r2SCAN+rVV10 gives pristine CoSi2(111) slab with Si-Co-Si trilayer termination after O adsorption at 24.6 per nm² (1.10 nm² surface cell) (remark: a rebuilt layer, which a real surface needn't reach; the slab may be too thin) a ⟨q_Bader⟩ before modification, lifted surface Si bonded to 4 added O of 0.49 e and a mean Bader charge after the modification, lifted surface Si bonded to 4 O of the added atoms of 3.35 e.
r2SCAN+rVV10 predicts that anatase TiO2(001) after O-to-F exchange of 3.1 O atoms/nm² (2 F per O removed), starting from the clean surface (1.28 nm² surface cell) (remark: the starting surface has a lower form) has an initial mean Bader charge of surface Ti later bonded to 1 added F of 2.29 e, a mean QTAIM (Bader) atomic charge of surface Ti in the modified surface, 1 added F attached of 2.34 e, a mean interatomic distance, prior to modification, along the Ti–O back bonds that stay intact, for surface Ti binding 1 added F of 1.930 angstrom and an average length of the unbroken Ti–O back bonds after surface modification, for surface Ti atoms with 1 added F attached of 1.917 angstrom.
r2SCAN+rVV10 predicts that the clean p(2×2)-reconstructed Si(100) surface with asymmetric (buckled) dimers after uptake of 3.4 I atoms/nm² (1.18 nm² surface cell) has an initial mean Bader charge of surface Si later bonded to 1 added I of -0.01 e, a mean QTAIM (Bader) atomic charge of surface Si in the modified surface, 1 added I attached of 0.45 e, an avg. Si-Si back bond length, surface before modification, intact bonds, surface Si with 1 added I of 2.352 angstrom and a mean Si–Si back-bond length after modification, intact back bonds of surface Si bonded to 1 added I of 2.380 angstrom.
r2SCAN+rVV10 predicts that a rearranged form of bare C54-TiSi2(001), after adsorbing 11.5 F per nm² (1.57 nm² cell) (remark: a rebuilt layer, which a real surface needn't reach) has an initial mean Bader charge of surface Ti later bonded to 1 added F of 1.24 e, a mean QTAIM (Bader) atomic charge of surface Ti in the modified surface, 1 added F attached of 1.35 e, an average bond length d_avg of unbroken back bonds to Si and Ti (pre-modification, surface Ti that bonds to 1 added F) of 2.682 angstrom and an average bond length d_avg of unbroken back bonds to Si and Ti (modified surface, surface Ti bonded to 1 added F) of 2.702 angstrom.
r2SCAN+rVV10 predicts that F-covered α-quartz SiO2(0001) (9.7 F nm⁻²) with 2.8 HF nm⁻² adsorbed (1.44 nm² surface cell) (remark: a rebuilt layer, which a real surface needn't reach) has an initial mean Bader charge of surface Si later bonded to 1 added F of 3.37 e, a mean QTAIM (Bader) atomic charge of surface Si in the modified surface, 1 added F attached of 3.38 e, a mean interatomic distance, prior to modification, along the Si–O back bonds that stay intact, for surface Si binding 1 added F of 1.612 angstrom and an average length of the unbroken Si–O back bonds after surface modification, for surface Si atoms with 1 added F attached of 1.605 angstrom.
r2SCAN+rVV10 predicts that the initially bare NiSi(010) surface (Pnma, shortest axis b) at an adsorbed S coverage of 14.2 nm⁻² (1.13 nm² surface cell) (remark: a rebuilt layer, which a real surface needn't reach; the starting surface has a lower form) has an initial mean Bader charge of surface Ni later bonded to 2 added S of -0.43 e, a mean QTAIM (Bader) atomic charge of surface Ni in the modified surface, 2 added S attached of -0.10 e, a mean interatomic distance, prior to modification, along the Ni–Si back bonds that stay intact, for surface Ni binding 2 added S of 2.309 angstrom and an average length of the unbroken Ni–Si back bonds after surface modification, for surface Ni atoms with 2 added S attached of 2.329 angstrom.
r2SCAN+rVV10 gives initially bare m-WO3(001) after adsorption of 1.8 HCl/nm² (1.08 nm² surface cell) an initial mean Bader charge of surface W later bonded to 1 added Cl of 3.12 e, a mean QTAIM (Bader) atomic charge of surface W in the modified surface, 1 added Cl attached of 3.10 e, a mean interatomic distance, prior to modification, along the W–O back bonds that stay intact, for surface W binding 1 added Cl of 1.929 angstrom and an average length of the unbroken W–O back bonds after surface modification, for surface W atoms with 1 added Cl attached of 1.908 angstrom.
r2SCAN+rVV10 predicts that H-covered Nb(110) at a coverage of 19.6 H atoms/nm², starting from the clean surface (0.92 nm² surface cell) has an initial mean Bader charge of surface Nb later bonded to 1 added H of 0.10 e, a mean QTAIM (Bader) atomic charge of surface Nb in the modified surface, 1 added H attached of 0.21 e, an avg. Nb-Nb back bond length, surface before modification, intact bonds, surface Nb with 1 added H of 2.835 angstrom and a mean Nb–Nb back-bond length after modification, intact back bonds of surface Nb bonded to 1 added H of 2.881 angstrom.
r2SCAN+rVV10 predicts that initially clean MgO(100) with 5.7 nm⁻² of O replaced, each by 2 Cl (1.41 nm² surface cell) (remark: a rebuilt layer, which a real surface needn't reach) has a ⟨q_Bader⟩ before modification, lifted surface Mg bonded to 5 added Cl of 1.74 e, a mean Bader charge after the modification, lifted surface Mg bonded to 5 Cl of the added atoms of 1.75 e, a mean d(Mg–O) of intact back bonds before modification (lifted surface Mg bearing 5 added Cl) of 2.098 angstrom and an average length of the intact Mg–O back bonds after surface modification (lifted surface Mg bonded to 5 added Cl) of 2.142 angstrom.
r2SCAN+rVV10 predicts that the (10-10) surface of GaN, capped with one OH per top-layer Ga and one H per top-layer N, after uptake of 8.1 HF per nm² (0.99 nm² surface cell) (remark: a rebuilt layer, which a real surface needn't reach) has a ⟨q_Bader⟩ before modification, lifted surface N bonded to 2 added H of -1.51 e and a mean Bader charge after the modification, lifted surface N bonded to 2 H of the added atoms of -1.15 e.
r2SCAN+rVV10 predicts that initially unpassivated 4H-SiC(11-20) with 7.5 nm⁻² adsorbed O (1.07 nm² surface cell) (remark: a rebuilt layer, which a real surface needn't reach) has a ⟨q_Bader⟩ before modification, lifted surface Si bonded to 3 added O of 2.75 e, a mean Bader charge after the modification, lifted surface Si bonded to 3 O of the added atoms of 3.23 e, a mean d(Si–C) of intact back bonds before modification (lifted surface Si bearing 3 added O) of 1.749 angstrom and an average length of the intact Si–C back bonds after surface modification (lifted surface Si bonded to 3 added O) of 1.860 angstrom.
r2SCAN+rVV10 predicts that an otherwise bare amorphous Al2O3 slab carrying 0.9 adsorbed HBr per nm² (1.11 nm² surface cell) (remark: a rebuilt layer, which a real surface needn't reach; one patch of a glass that a learned potential made) has an initial mean Bader charge of surface Al later bonded to 1 added Br of 2.56 e, a mean QTAIM (Bader) atomic charge of surface Al in the modified surface, 1 added Br attached of 2.54 e, a mean interatomic distance, prior to modification, along the Al–O back bonds that stay intact, for surface Al binding 1 added Br of 1.725 angstrom and an average length of the unbroken Al–O back bonds after surface modification, for surface Al atoms with 1 added Br attached of 1.771 angstrom.
r2SCAN+rVV10 gives N-covered Al(100) at a coverage of 0.8 N atoms/nm², starting from the clean surface (1.27 nm² surface cell) (remark: a rebuilt layer, which a real surface needn't reach) an initial mean Bader charge of surface Al later bonded to 1 added N of 0.00 e, a mean QTAIM (Bader) atomic charge of surface Al in the modified surface, 1 added N attached of 0.77 e, an avg. Al-Al back bond length, surface before modification, intact bonds, surface Al with 1 added N of 2.839 angstrom and a mean Al–Al back-bond length after modification, intact back bonds of surface Al bonded to 1 added N of 2.880 angstrom.
r2SCAN+rVV10 predicts that initially bare ZrN(100), after adsorbing 7.2 I per nm² (0.84 nm² cell) has an initial mean Bader charge of surface Zr later bonded to 1 added I of 1.99 e, a mean QTAIM (Bader) atomic charge of surface Zr in the modified surface, 1 added I attached of 2.15 e, a mean interatomic distance, prior to modification, along the Zr–N back bonds that stay intact, for surface Zr binding 1 added I of 2.268 angstrom and an average length of the unbroken Zr–N back bonds after surface modification, for surface Zr atoms with 1 added I attached of 2.293 angstrom.
r2SCAN+rVV10 gives initially bare β-Si3N4(10-10), after replacing 4.5 N per nm² by 3 Br each (1.32 nm² cell) (remark: a rebuilt layer, which a real surface needn't reach) an initial mean Bader charge of surface Si later bonded to 1 added Br of 3.12 e, a mean QTAIM (Bader) atomic charge of surface Si in the modified surface, 1 added Br attached of 3.12 e, a mean interatomic distance, prior to modification, along the Si–N back bonds that stay intact, for surface Si binding 1 added Br of 1.651 angstrom and an average length of the unbroken Si–N back bonds after surface modification, for surface Si atoms with 1 added Br attached of 1.740 angstrom.
r2SCAN+rVV10 predicts that HCl-modified α-MoO3(010) (7.0 molecules/nm² adsorbed on the bare surface) (1.29 nm² surface cell) (remark: a rebuilt layer, which a real surface needn't reach; the slab may be too thin) has a ⟨q_Bader⟩ before modification, lifted surface O bonded to 2 added H of -0.96 e and a mean Bader charge after the modification, lifted surface O bonded to 2 H of the added atoms of -1.24 e.
r2SCAN+rVV10 predicts that the (10-10) surface of AlN, capped with one NH2 per top-layer Al and one H per top-layer N, after uptake of 8.6 HCl per nm² (0.93 nm² surface cell) (remark: a rebuilt layer, which a real surface needn't reach) has a ⟨q_Bader⟩ before modification, lifted surface Al bonded to 3 added Cl of 2.51 e and a mean Bader charge after the modification, lifted surface Al bonded to 3 Cl of the added atoms of 2.52 e.